crystal  system  functional  remark  result
c-BN  B-site Mn, charge -1, spin 5/2, about Td symmetry, nucleus: Mn with 4 N at 1.86 Å, part of the defect and with the most spin  HSE06  not checked against measurements  ⁵⁵Mn quadrupole coupling constant C_Q 0.00 MHz
GaN  Ga-site Mn complexed with Ga-site Sc, charge -1, spin 5/2, about Cs symmetry, nucleus: Mn with 4 N at 2.06 to 2.08 Å, part of the defect and with the most spin  HSE06  not checked against measurements  ⁵⁵Mn quadrupole coupling constant C_Q -2.21 MHz; electric field gradient asymmetry parameter 0.79